The reaction Al* + 3 F* + 3 SiI4(g) → AlI3(g) + 3 SiFI3(g) at the added Al atom (originally bonded to 5 F) on α-AlF3(01-12) with one added AlF3 unit (1.92 nm² cell) was studied in ωB97M-V//r2SCAN+rVV10 (remark: r2SCAN+rVV10 missed its lab check on which materials etch), where its overall reaction energy per atom removed equals 2.56 eV.
Within ωB97M-V//r2SCAN+rVV10, the reaction Ni* + 2 Cl* + 2 CF3COOH(g) → Ni vacancy + Ni(CF3COO)2(g) + 2 HCl(g) at a top Ni atom (originally bonded to 5 Cl) on NiCl2(10-14) slab (1.44 nm² cell) (remark: r2SCAN+rVV10 missed its lab check on which materials etch; another spin state is close in energy) is found to have an overall reaction energy per atom removed of 3.79 eV.